With PET-OMat-S+D3(BJ) (machine-learned potential), we obtain for InGaCl<sub>6</sub> (C2) a polycrystalline shear modulus in the Voigt-Reuss-Hill approximation of 8.85 GPa, an isotropic Young's modulus in the Voigt–Reuss–Hill (VRH) scheme of 22.67 GPa and a Poisson's ratio ν<sub>H</sub> in the Hill approximation of 0.281.

Calculations on LaB6 (Pm-3m) (on the lattice of CaB6) with PET-OMat-S (machine-learned potential) yield a polycrystalline shear modulus in the Voigt-Reuss-Hill approximation of 122.6 GPa, an isotropic Young's modulus in the Voigt–Reuss–Hill (VRH) scheme of 297.4 GPa, a stiffness matrix element C11 of 463.7 GPa, a stiffness matrix element C12 of 27.59 GPa, a stiffness matrix element C44 of 81.66 GPa and a Poisson's ratio ν<sub>H</sub> in the Hill approximation of 0.213. Experiment gives unstrained LaB6 (CaB6 type, Pm-3m) a Young's modulus of 479 GPa. Experiment gives unstrained LaB6 (Pm-3m) a C11 of 474 GPa (single crystal, 200 K, ultrasonic), a C12 of 18 GPa (single crystal, 200 K, ultrasonic), a C44 of 90.1 GPa (single crystal, 300 K, sound velocity) and a Poisson's ratio of 0.2.

Calculations on Ba<sub>2</sub>ZrBiO<sub>6</sub> (P2<sub>1</sub>/c) with SevenNet-l3i5 (machine-learned potential) (remark: doubtful) yield a polycrystalline shear modulus in the Voigt-Reuss-Hill approximation of 56.19 GPa, an isotropic Young's modulus in the Voigt–Reuss–Hill (VRH) scheme of 147.2 GPa, a Poisson's ratio ν<sub>H</sub> in the Hill approximation of 0.310, a longitudinal sound speed in the polycrystalline material of 5.456 km/s, a v<sub>t</sub> (polycrystal) of 2.865 km/s and a Debye temperature from elastic wave velocities of 376.4 K.

Calculations on CaS<sub>2</sub>C<sub>2</sub>O<sub>6</sub>Br<sub>6</sub> (R-3) with SevenNet-0+D3(BJ) (machine-learned potential) yield a polycrystalline shear modulus in the Voigt-Reuss-Hill approximation of 6.40 GPa, an isotropic Young's modulus in the Voigt–Reuss–Hill (VRH) scheme of 17.30 GPa, a stiffness matrix element C11 of 41.82 GPa, a stiffness matrix element C12 of 14.66 GPa, a stiffness matrix element C13 of 9.23 GPa and a stiffness matrix element C33 of 28.94 GPa.

With PET-OMat-S (machine-learned potential), we obtain for Mn5W4 (P-3m1) a polycrystalline shear modulus in the Voigt-Reuss-Hill approximation of 82.24 GPa, an isotropic Young's modulus in the Voigt–Reuss–Hill (VRH) scheme of 218.3 GPa, a stiffness matrix element C11 of 333.5 GPa, a stiffness matrix element C12 of 154.3 GPa, a stiffness matrix element C13 of 143.8 GPa and a stiffness matrix element C33 of 340.9 GPa.

With EAM (force field), we obtain for Cu5Ni3 (Cmmm) a polycrystalline shear modulus in the Voigt-Reuss-Hill approximation of 67.83 GPa, an isotropic Young's modulus in the Voigt–Reuss–Hill (VRH) scheme of 173.2 GPa, a Poisson's ratio ν<sub>H</sub> in the Hill approximation of 0.277, a longitudinal sound speed in the polycrystalline material of 4.960 km/s, a v<sub>t</sub> (polycrystal) of 2.756 km/s and a Debye temperature from elastic wave velocities of 405.1 K.

Calculations on Co<sub>6</sub>VSi<sub>4</sub> (P-6m2) with PET-OMat-S (machine-learned potential) yield a polycrystalline shear modulus in the Voigt-Reuss-Hill approximation of 94.58 GPa, an isotropic Young's modulus in the Voigt–Reuss–Hill (VRH) scheme of 246.9 GPa, a stiffness matrix element C11 of 325.8 GPa, a stiffness matrix element C12 of 153.5 GPa, a stiffness matrix element C13 of 159.7 GPa and a stiffness matrix element C33 of 304.9 GPa.

With r2SCAN, we obtain for Li<sub>2</sub>ThN<sub>2</sub> (P-3m1) a polycrystalline shear modulus in the Voigt-Reuss-Hill approximation of 65.00 GPa, an isotropic Young's modulus in the Voigt–Reuss–Hill (VRH) scheme of 165.1 GPa, a stiffness matrix element C11 of 241.8 GPa, a stiffness matrix element C12 of 79.67 GPa and a stiffness matrix element C13 of 63.74 GPa.

Calculations on TiRu<sub>4</sub>Al<sub>3</sub> (Cmmm) with MACE-MPA-0 (machine-learned potential) yield a polycrystalline shear modulus in the Voigt-Reuss-Hill approximation of 114.1 GPa, an isotropic Young's modulus in the Voigt–Reuss–Hill (VRH) scheme of 287.1 GPa, a highest zone-center phonon frequency of the computed cell of 330.6 cm⁻¹, a ΔE relative to the I4/mmm configuration of 14.55 meV per atom, a Poisson's ratio ν<sub>H</sub> in the Hill approximation of 0.258 and a longitudinal sound speed in the polycrystalline material of 6.634 km/s.

Calculations on Sn<sub>2</sub>Ge<sub>3</sub>STe<sub>4</sub> (C2/m) with SevenNet-l3i5 (machine-learned potential) yield a polycrystalline shear modulus in the Voigt-Reuss-Hill approximation of 23.10 GPa, an isotropic Young's modulus in the Voigt–Reuss–Hill (VRH) scheme of 58.58 GPa, a Poisson's ratio ν<sub>H</sub> in the Hill approximation of 0.268, a longitudinal sound speed in the polycrystalline material of 3.501 km/s, a v<sub>t</sub> (polycrystal) of 1.972 km/s and a Debye temperature from elastic wave velocities of 215.4 K.

With MACE-MPA-0 (machine-learned potential), we obtain for Ti4FeZn (P4/mmm) a polycrystalline shear modulus in the Voigt-Reuss-Hill approximation of 61.44 GPa, an isotropic Young's modulus in the Voigt–Reuss–Hill (VRH) scheme of 160.1 GPa, a stiffness matrix element C11 of 230.8 GPa, a stiffness matrix element C12 of 75.19 GPa, a stiffness matrix element C13 of 109.9 GPa and a stiffness matrix element C33 of 171.5 GPa.

With PET-OMAD-S (machine-learned potential), we obtain for CaAu4In2 (I4/mmm) a polycrystalline shear modulus in the Voigt-Reuss-Hill approximation of 22.14 GPa, an isotropic Young's modulus in the Voigt–Reuss–Hill (VRH) scheme of 61.47 GPa, a stiffness matrix element C11 of 138.0 GPa, a stiffness matrix element C12 of 77.58 GPa, a stiffness matrix element C13 of 63.19 GPa and a stiffness matrix element C33 of 143.0 GPa.

With PET-OMAD-S (machine-learned potential), we obtain for Ga<sub>6</sub>AsSb<sub>5</sub> (R3) a polycrystalline shear modulus in the Voigt-Reuss-Hill approximation of 28.29 GPa, an isotropic Young's modulus in the Voigt–Reuss–Hill (VRH) scheme of 71.41 GPa, a stiffness matrix element C11 of 90.68 GPa, a stiffness matrix element C12 of 35.67 GPa, a stiffness matrix element C13 of 22.39 GPa and a stiffness matrix element C33 of 107.8 GPa.

Calculations on Ba<sub>3</sub>SiSe (Imma) with MACE-MPA-0+D3(BJ) (machine-learned potential) yield a polycrystalline shear modulus in the Voigt-Reuss-Hill approximation of 7.03 GPa, an isotropic Young's modulus in the Voigt–Reuss–Hill (VRH) scheme of 19.52 GPa, a Poisson's ratio ν<sub>H</sub> in the Hill approximation of 0.388, a longitudinal sound speed in the polycrystalline material of 3.050 km/s, a v<sub>t</sub> (polycrystal) of 1.307 km/s and a Debye temperature from elastic wave velocities of 126.6 K.

With MACE-MPA-0 (machine-learned potential), we obtain for LuTaN2O (P4mm) (at 10 GPa) a polycrystalline shear modulus in the Voigt-Reuss-Hill approximation of 31.24 GPa, an isotropic Young's modulus in the Voigt–Reuss–Hill (VRH) scheme of 87.42 GPa, a stiffness matrix element C11 of 265.3 GPa, a stiffness matrix element C12 of 97.94 GPa, a stiffness matrix element C13 of 114.7 GPa and a stiffness matrix element C33 of 154.3 GPa.

Calculations on Mg<sub>2</sub>N<sub>2</sub>S (C2/m) with PET-OMat-S (machine-learned potential) yield a polycrystalline shear modulus in the Voigt-Reuss-Hill approximation of 54.36 GPa, an isotropic Young's modulus in the Voigt–Reuss–Hill (VRH) scheme of 134.3 GPa, a highest zone-center phonon frequency of the computed cell of 1473 cm⁻¹, a Poisson's ratio ν<sub>H</sub> in the Hill approximation of 0.236, a longitudinal sound speed in the polycrystalline material of 7.681 km/s and a v<sub>t</sub> (polycrystal) of 4.518 km/s.